DFT results

When a neutral Zn atom on In's site in clean InN(0001)-2×2 with In adatoms (1.30 nm² cell) is calculated with r2SCAN+rVV10 (remark: the polar slab has an unscreened field; the reference's carrier lies at the surface, so it depends on that one's depth), the Bader charge of the Zn atom (in an adatom's place) is -0.08 e, the Bader charge of the Zn atom (in the top atomic layer (a threefold site)) is 1.07 e, the q_Bader(Zn), third atomic layer is 1.10 e and the net Bader charge on the Zn atom, fifth atomic layer is 1.12 e.
We ran r2SCAN meta-GGA on the point defect Zn_Ti in rutile titanium(IV) oxide and found that its net atomic charge of Zn from Bader analysis, defect charge state 0 is 1.42 e.